r2SCAN+rVV10 predicts that a surface As atom (bonded to 3 Ga, and to Ti of the adsorbate; 0.3 Å below the adsorbate-free surface's top heavy atom) beside the adsorbed product of the step TiCl4 → TiCl3* + Cl* on clean (110) surface of GaAs (adsorbed at an areal density of 0.74/nm²) (remark: the product may have lower forms) has a distance from As to its nearest bonded Ga neighbour of 2.47 Å, a distance from As to its farthest bonded Ga neighbor of 2.59 Å and a length of the As-Ti bond to the adsorbed species of 2.46 Å.